According to DFT-r2SCAN, the (310) surface plane of Na₂Se₂O₇ [C2/c, monoclinic] (remark: perhaps lowered by a distortion) has a surface formation energy of 0.19 J/m^2.

According to r²SCAN+rVV10, Zr3O7 [P21/c] has a calculated bandgap of 1.30 eV.

At the DFT-r2SCAN level, MoSrSiO₆ [Pc, monoclinic] shows an average volume per atom of 15.0 Å^3/atom.

According to DFT-r2SCAN, BaAl2ZrO6 [Pbcn] has a calculated density of 4.69 g/cc, an energy relative to the most stable decomposition products of 96 meV/atom and an E_coh of 6.56 eV per atom.